DFT results

Q: What does TASK give for Ta6PtAl2 [P-62m, No. 189]?
A: The density of states within about 0.2 eV of the Fermi energy is 0.399 states/eV per atom.

Q: What does HSE12s give for Pd2CuAuZn [Cmcm, No. 63] (on the lattice of Pd2AgAuZn)?
A: The density of states within about 0.2 eV of the Fermi energy is 0.225 states/eV per atom.

Task: estimate the DFT (PBEsol) result for ScMg5 [Cm, No. 8] (at 1 GPa).
Answer: density of states within about 0.2 eV of the Fermi energy 0.703 states/eV per atom

Task: estimate the HSE06 hybrid DFT result for CmS2 [Fm-3m, No. 225].
Answer: density of states within about 0.2 eV of the Fermi energy 0.265 states/eV per atom, spin polarization ratio near the Fermi energy 99.10 % and highest spin moment of any atom 6.652 μB

Task: estimate the r2SCAN-L result for InGa3As3Bi [R3m].
Answer: density of states within about 0.2 eV of the Fermi energy 0.149 states/eV per atom

Q: What does AM05 give for HfNb2N [P4/nmm, No. 129] (remark: doubtful: the average over energy may be far from the value at the Fermi level itself, and can even change the other way)?
A: The density of states within about 0.2 eV of the Fermi energy is 0.792 states/eV per atom.

Q: What does v2-sregTM give for NiAgIn2 [P21/m]?
A: The density of states within about 0.2 eV of the Fermi energy is 0.451 states/eV per atom.

Q: What does TM give for IrRu5 [Cmmm] (-2% biaxial strain in the (001) plane)?
A: The density of states within about 0.2 eV of the Fermi energy is 0.981 states/eV per atom.